We ran spin-polarised G₀W₀@HSE06 on MgCoF$_{6}$ (magnesium cobalt fluoride) (space group #148) (start: HSE06) and found that its E(lowest unoccupied d) − E$_{CBM}$ (G₀W₀/HSE06) is 0.00 eV.